Formula	Symmetry	Case	Theory	Remark	Surface formation energy [J m-2]
spinel CdSc2Se4(100) surface	-	-	r2SCAN	may be polar	0.64
Ni8Si	I4/mmm	(110) surface	PBEsol	-	2.56
PbTi2O6	Pbcn	(311) surface	r²SCAN+rVV10	-	1.22
Ba3Bi2MgO9(10-11) surface	#164	-	r²SCAN+rVV10	-	1.29
double perovskite La2O6PtZn(011) surface	-	-	r2SCAN	may be polar	1.75
disodium cyanamide(20-1) surface	#12	-	r²SCAN+rVV10	-	0.46
HgZr(001) surface	#123	-	r²SCAN+rVV10	-	1.92
Ni7Ta3(1-32) surface	#2	NSP calculation	r2SCAN	-	2.65
Hf3O(11-20) surface	#167	-	r2SCAN	-	2.10
magnesium orthogermanate(210) surface	#227	-	r2SCAN	-	1.92
Ge7Ti4Zn(114) surface	#119	-	r2SCAN	-	1.33
Cu4K2S3(100) surface	#12	-	r2SCAN	-	0.24
Bi5TiNbWO15	C2	(91-1) surface	r2SCAN	-	0.79
Fe3Co4Ga	P4/mmm	(113) surface	r2SCAN	-	2.62
NiRh14	P42/mnm	(111) surface	r2SCAN	-	2.08
N2WY(10-10) surface	#194	-	r2SCAN	-	0.85